Simulation summary

bare Si(100), with buckled dimers (p(2×2)), surface Si atom (bonded to 3 Si; 0.7 Å below the surface's top heavy atom; one of 4 alike) | r2SCAN ΔSCF on r2SCAN+rVV10 geometries (remark: less sure, as electrons probably drifted into a level that the hole pulls down) | E_B(Si 2p3/2) (E_vac = 0, calibrated to one experimental line) 104.46 eV | XPS chemical shift of Si 2p3/2 from the substrate component 0.21 eV | final-state contribution to the Si 2p3/2 core-level shift relative to the substrate peak -0.33 eV
amorphous SiO2 with 4.1 OH groups/nm², Si atom (in F2Si; bonded to 2 F, and to O and Si of the surface) of reacted SiF2 (inserted into a surface Si-O bond), surface coverage 0.69 nm⁻² | PBEsol ΔSCF on r2SCAN+rVV10 geometries (remark: its lab check passed, but had no case like this; one small patch, and a learned potential made the glass; the surface is metastable, as it has a lower form; other products may be lower) | Si 2p3/2 XPS binding energy referred to the vacuum level of the surface before adsorption and calibrated to a single measured peak 108.33 eV | XPS chemical shift of Si 2p3/2 from the substrate component -0.26 eV
uncovered (111) face of CoSi2 with a terminal silicon–cobalt–silicon trilayer, surface Si atom (bonded to 3 Co and 3 Si, and to N of the adsorbate; level with the adsorbate-free surface's top heavy atom) beside intact adsorbed tBuNH2, surface coverage 0.91 nm⁻² | r2SCAN ΔSCF on r2SCAN+rVV10 geometries (remark: its lab check passed, but had no case like this) | Si 2p3/2 BE (vs. E_F, one-point calibration to experiment) 99.50 eV | XPS chemical shift of Si 2p3/2 from the substrate component 0.11 eV | initial-state contribution to the Si 2p3/2 core-level shift relative to the substrate peak 0.17 eV | final-state contribution to the Si 2p3/2 core-level shift relative to the substrate peak -0.06 eV
β-Si3N4(0001) (6.0 NH2/nm², 6.0 NH/nm²), surface Si atom (bonded to 3 N, and to F of the adsorbate; 1.4 Å below the adsorbate-free surface's top heavy atom) beside reacted XeF2 (split into Xe (with no bond to the surface), F (with no bond to the surface) and F (on Si)), surface coverage 0.67 nm⁻² | r2SCAN ΔSCF on r2SCAN+rVV10 geometries (remark: its lab check passed, but had no case like this; other products may be lower) | Si 2p3/2 XPS binding energy referred to the vacuum level of the surface before adsorption and calibrated to a single measured peak 105.58 eV | XPS chemical shift of Si 2p3/2 from the substrate component 0.91 eV | initial-state contribution to the Si 2p3/2 core-level shift relative to the substrate peak 0.63 eV | final-state contribution to the Si 2p3/2 core-level shift relative to the substrate peak 0.28 eV
clean NiSi(010) (Pnma setting, b the shortest axis), surface Si atom (bonded to 4 Ni and Si, and to N of the adsorbate; level with the adsorbate-free surface's top heavy atom) beside intact adsorbed trisilylamine, surface coverage 0.89 nm⁻² | RPBE ΔSCF on r2SCAN+rVV10 geometries (remark: its lab check passed, but had no case like this; the thin slab distorts; the surface is metastable, as it has a lower form; partly dissociated, with a bond stretched by over 18%; at best metastable, as a reacted form is lower) | Si 2p3/2 BE (vs. E_F, one-point calibration to experiment) 100.22 eV | XPS chemical shift of Si 2p3/2 from the substrate component 0.54 eV